With DFT-r2SCAN, we obtain for the SrPtAs (10-10) surface in No. 194 (terminated by half a layer of Sr over PtAs) an outward displacement of the outermost Sr atoms relative to the slab centre of -0.36 Å. Calculations on a H interstitial defect (H_i) in ScAlCO in No. 186 (growth conditions most conducive to defect formation) with r2SCAN with HSE06 band edges yield a formation energy in the +1 charge state with the Fermi level at the valence band maximum of 0.24 eV and a formation energy in the -1 charge state with the Fermi level at the valence band maximum of 3.67 eV. Calculations on a neutral Mg vacancy in YMgPd in P-62m (Mg-rich) with DFT-r2SCAN yield a ΔEf of 1.45 eV. Calculations on V on Mg's site in Mg2AsN3 in Cmc21 with r2SCAN with HSE06 band edges yield a (+3/+2) charge transition level above the VBM of 0.33 eV, a (+3/+2) charge transition level below the CBM of 3.77 eV, a (+2/+1) charge transition level above the VBM of 1.33 eV, a (+2/+1) charge transition level below the CBM of 2.77 eV, a (+1/0) charge transition level above the VBM of 3.16 eV and a (+1/0) charge transition level below the CBM of 0.94 eV.